DFT results

r²SCAN run on Ir₂SrZn₉ (I4₁/amd, No. 141) finished: imaginary dielectric function ε_2 (interband only) at 3 eV = 12, imaginary dielectric function ε_2 (interband only) at 5 eV = 5.4